DFT results

- ordered Mg0.75Zn0.25S (space group Pm-3m): LAK calculated Eg 0.93 eV
- L21 VFe2Al: DFT (LDA) calculated Eg 0.00 eV